Compound & Space group & System & Theory & Remark & Result \\
\hline
Hf2SnS2Se4 & P3m1 & at 2 GPa & r2SCANh & - & computed bandgap 1.09 eV \\
bismuth diselenide & C2/m & uniaxial strain ε = -1.2% along [010] & rev-vdW-DF2 & - & V/N 27.6 Å^3/atom \\
In$_5$Al$_3$N$_4$Sb$_4$ & R3m & - & PBEsol & - & electronic DOS in a window of about ±0.4 eV centered on the Fermi energy 0.319 states/eV per atom \\
KBe4As3 & P4/mmm & - & WC & - & computed bandgap 0.36 eV \\
Co$_2$Ga$_2$Ge (cobalt gallium germanide) & P-3m1 & -2% (0001) biaxial strain & r2SCAN & doubtful & E$_{strain}$ 11.81 meV per atom \\
NbMo6 & Fmmm & - & HSEsol & - & electronic DOS in a window of about ±0.2 eV centered on the Fermi energy 0.417 states/eV per atom \\
TaTi$_2$C$_2$ (tantalum titanium carbide) & P6$_3$/mmc & - & PBEsol & - & mass density 8.002 g cm⁻³; average nearest-neighbor distance 2.100 angstrom; lattice parameter a 3.086 angstrom; c-axis lattice parameter 15.13 angstrom; average Ta-site bond length (6 nearest neighbors) 2.229 angstrom \\
Pb$_3$Zn$_2$S$_2$Te$_3$ & Cm & - & PET-OMAD-S (machine-learned potential) & - & formation energy -0.35 eV atom⁻¹ \\